When IrTe2 (P-3m1) (+1.5% uniaxial strain along [11-20]) is calculated with PBE+D3(BJ), the average lateral strain is -0.564 %.
We ran PBEsol on Ni1 Pt2 Ru1 (No. 123) (-2.4% uniaxial strain along [110]) and found that its average lateral strain is 0.670 %.
When Bi1 Sb1 Te3 (No. 160) (+1.5% uniaxial strain along [11-20]) is calculated with PBE+D3(BJ), the average lateral strain is -0.489 %.
When Al2 C4 Nb3 Ti3 (No. 156) (+1% uniaxial strain along [11-20]) is calculated with PBEsol, the average lateral strain is -0.237 %.
We ran PBEsol on Co3 Pd1 (No. 164) (+3% uniaxial strain along [0001]) and found that its average lateral strain is -0.680 %.
When Bi1 Br9 Cs3 Sb1 (No. 156) (-2.4% uniaxial strain along [1-100]) is calculated with PBE, the average lateral strain is 0.685 %.
When Ba1 O6 Sr1 Ti2 (No. 123) (+1% uniaxial strain along [110]) is calculated with PBE, the average lateral strain is -0.259 %.
We ran r2SCAN on 8H-SiC (-3% uniaxial strain along [0001]) and found that its average lateral strain is 0.287 %.
We ran PBE on Mo1 Nb3 W2 (No. 156) (+0.8% uniaxial strain along [11-20]) and found that its average lateral strain is -0.283 %.
We ran PBE on Pb2SnTiO6 (P4mm) (+1.2% uniaxial strain along [110]) and found that its average lateral strain is -0.531 %.
When Ag1 Cu1 Si4 Zr2 (No. 115) (-1% uniaxial strain along [110]) is calculated with PBEsol, the average lateral strain is 0.247 %.
When Bi1 S3 Sb3 Te3 (No. 160) (-1% uniaxial strain along [100]) is calculated with PBE+D3(BJ), the average lateral strain is 0.339 %.